[r2SCAN+SOC] WCrN2 (space group Amm2): orbital moment of Cr for c-axis magnetisation = -0.010 μ_B, Cr orbital moment for magnetization along the b axis = -0.012 μ_B
[r2SCAN+SOC] Mn6MoTi5 (space group Immm): Mo orbital moment for magnetization along the b axis = -0.008 μ_B, Mo orbital moment for magnetization along the a axis = -0.007 μ_B
[r2SCAN+SOC] FePd4Zn3 (space group P4/mmm): orbital moment of Fe for c-axis magnetisation = 0.079 μ_B, Fe orbital moment for magnetization along the a axis = 0.050 μ_B
[r2SCAN+SOC] MnMgTl2O6 (space group R3): local orbital moment on Mn with [−0.57 −0.25 1] as the spin quantisation axis = -0.019 μ_B, local orbital moment on Mn with [0.11 1 0] as the spin quantisation axis = -0.014 μ_B
[r2SCAN+SOC] RhFeV4 (space group P4/mmm): orbital moment of Fe for c-axis magnetisation = 0.038 μ_B, orbital moment of Rh for c-axis magnetisation = -0.015 μ_B, Fe orbital moment for magnetization along the a axis = 0.040 μ_B
[r2SCAN+SOC] Ir2CrTa (space group I4/mmm): local orbital moment on Cr with [0 1 0.26] as the spin quantisation axis = 0.042 μ_B, local orbital moment on Ir with [0 1 0.26] as the spin quantisation axis = -0.013 μ_B
[r2SCAN+SOC] Heusler GaCrFe2 (space group Fm-3m): orbital moment of Fe for c-axis magnetisation = 0.055 μ_B, orbital moment of Cr for c-axis magnetisation = -0.014 μ_B, Fe orbital moment for magnetization along the a axis = 0.050 μ_B, Cr orbital moment for magnetization along the a axis = -0.010 μ_B
[r2SCAN+SOC] Co3VNb2 (space group P63/mmc): Nb orbital moment for magnetization along the a axis = 0.007 μ_B